Computed values

Calculations on a sheet of Cr2PdTe6 (P-31m) (1 layer) with rVV10 yield a heat of formation of 0.0 eV per atom.

With PET-OMat-S (machine-learned potential), we obtain for CaCo2Sn2 (I4/mmm) a heat of formation of -0.2 eV per atom.